DFT results

## low-density a-InGaZnO4 (ρ = 4.75 g/cm³), O vacancy holding one H (charge 0; as H on metal; the missing O was bonded to 3 In; nearest metals In at 1.8 Å, In at 2.0 Å, In at 2.2 Å, Zn at 3.1 Å and Zn at 3.3 Å)
HSE06 on r2SCAN geometries results
remark: not checked against measurements; a learned potential made the glass; it may ionize in a larger cell; this form is never the stable one in HSE06
standard deviation of the complete electron paramagnetic resonance line shape from hyperfine coupling to indium, gallium and hydrogen nuclei: 327.1 mT
overall ESR hyperfine broadening from In, Ga and H nuclei (standard deviation σ, single dominant nucleus excluded): 163.9 mT
normalized participation ratio of the spin density (~170-atom cell): 0.047

## amorphous In-Ga-Zn oxide (In:Ga:Zn = 1:1:2), O vacancy holding one H (charge 0; as H on metal; the missing O was bonded to 1 In and 2 Zn; nearest metals Zn at 1.7 Å, Zn at 2.0 Å, In at 2.3 Å, Zn at 3.0 Å and Zn at 3.1 Å)
r²SCAN results
remark: not checked against measurements; a learned potential made the glass; this form is never the stable one in HSE06
standard deviation of the complete electron paramagnetic resonance line shape from hyperfine coupling to indium, gallium and hydrogen nuclei: 166.5 mT
overall ESR hyperfine broadening from In, Ga and H nuclei (standard deviation σ, single dominant nucleus excluded): 48.0 mT
normalized participation ratio of the spin density (~160-atom cell): 0.050

## amorphous oxide of In and Ga in the atomic ratio 1:1, O vacancy with one H 3.1 Å away (charge 0; as H on metal; the missing O was bonded to 1 In and 2 Ga; the metals nearest to the vacant site are Ga at 1.9 Å, Ga at 2.2 Å, In at 2.2 Å, Ga at 2.6 Å and Ga at 3.5 Å)
r²SCAN results
remark: not checked against measurements; a learned potential made the glass; it may ionize in a larger cell; this form is never the stable one in HSE06
standard deviation of the complete electron paramagnetic resonance line shape from hyperfine coupling to indium, gallium and hydrogen nuclei: 95.4 mT
overall ESR hyperfine broadening from In, Ga and H nuclei (standard deviation σ, single dominant nucleus excluded): 58.8 mT
normalized participation ratio of the spin density (~180-atom cell): 0.038

## amorphous oxide of Ga and Zn in the atomic ratio 2:1, O vacancy (charge +1; the missing O was bonded to 2 Ga and 1 Zn; nearest metals Ga at 1.7 Å, Zn at 2.3 Å, Ga at 3.1 Å, Ga at 3.3 Å and Ga at 3.4 Å)
LAK on r2SCAN geometries results
remark: not checked against measurements; a learned potential made the glass; it may ionize in a larger cell; this form is never the stable one in HSE06
standard deviation of the complete electron paramagnetic resonance line shape from hyperfine coupling to indium, gallium and hydrogen nuclei: 118.4 mT
overall ESR hyperfine broadening from In, Ga and H nuclei (standard deviation σ, single dominant nucleus excluded): 4.0 mT
normalized participation ratio of the spin density (~170-atom cell): 0.029

## a-InGaZnO (In:Ga:Zn = 1:4:1), O vacancy holding one H (charge 0; as H on metal; the missing O was bonded to 1 In, 1 Ga and 1 Zn; nearest metals In at 1.9 Å, Ga at 1.9 Å, Zn at 2.3 Å, Ga at 3.5 Å and Ga at 3.7 Å)
HSE06 on r2SCAN geometries results
remark: not checked against measurements; a learned potential made the glass; it may ionize in a larger cell; this form is never the stable one in HSE06
standard deviation of the complete electron paramagnetic resonance line shape from hyperfine coupling to indium, gallium and hydrogen nuclei: 668.0 mT
overall ESR hyperfine broadening from In, Ga and H nuclei (standard deviation σ, single dominant nucleus excluded): 94.0 mT
normalized participation ratio of the spin density (~170-atom cell): 0.040

## amorphous oxide of Ga and Zn in the atomic ratio 1:2, O vacancy (charge +1)
HSE06 on r2SCAN geometries results
remark: not checked against measurements; a learned potential made the glass; such forms are almost never the stable ones; some sites may ionize in a larger cell; some sites aren't minima in HSE06
σ of the entire EPR pattern (In, Ga and H hfs), avg. of 29 sites: 53.6 mT
minimum standard deviation of the full EPR spectrum due to In, Ga and H hyperfine coupling among 29 sites: 1.0 mT
largest overall EPR linewidth (standard deviation) from In, Ga and H hyperfine interactions across 29 sites: 151.0 mT
1σ dispersion across 29 sites of the root-mean-square width of the complete electron paramagnetic resonance spectrum from In, Ga and H hyperfine couplings: 37.8 mT

## amorphous In-Ga-Zn oxide (In:Ga:Zn = 2:1:1), O vacancy with one H 2.0 Å away (charge 0; as H on metal; the missing O was bonded to 2 In and 2 Zn; the metals nearest to the vacant site are In at 2.1 Å, In at 2.2 Å, Zn at 2.2 Å, Zn at 2.4 Å and Zn at 3.4 Å)
r²SCAN results
remark: not checked against measurements; a learned potential made the glass; it may ionize in a larger cell; this form is never the stable one in HSE06
standard deviation of the complete electron paramagnetic resonance line shape from hyperfine coupling to indium, gallium and hydrogen nuclei: 237.1 mT
overall ESR hyperfine broadening from In, Ga and H nuclei (standard deviation σ, single dominant nucleus excluded): 70.1 mT
normalized participation ratio of the spin density (~170-atom cell): 0.089

## amorphous In-Zn oxide (In:Zn = 2:1), O vacancy holding one H (charge 0; as H on metal; the missing O was bonded to 2 In and 1 Zn; nearest metals In at 2.1 Å, In at 2.2 Å, Zn at 2.8 Å, In at 3.5 Å and Zn at 3.7 Å)
LAK on r2SCAN geometries results
remark: not checked against measurements; a learned potential made the glass; it may ionize in a larger cell; this form is never the stable one in HSE06
standard deviation of the complete electron paramagnetic resonance line shape from hyperfine coupling to indium, gallium and hydrogen nuclei: 525.7 mT
overall ESR hyperfine broadening from In, Ga and H nuclei (standard deviation σ, single dominant nucleus excluded): 21.6 mT
normalized participation ratio of the spin density (~170-atom cell): 0.031